We ran PBEsol on AlB2-type lutetium diboride and found that its elastic tensor component C33 is 361.3 GPa, its elastic tensor component C44 is 189.6 GPa, its polycrystalline Poisson's ratio ν (Hill average) is 0.132, its longitudinal wave velocity of the polycrystalline aggregate is 6.590 km s⁻¹, its isotropic aggregate VS is 4.293 km s⁻¹ and its Debye temperature from elastic constants is 631.7 K.

We ran PET-MAD-S 1.6 (machine-learned potential) on trigonal AgAuInSn (space group P3m1, #156) and found that its lowest Γ-point phonon frequency excluding acoustic modes (imaginary reported as negative) is 66.65 1/cm.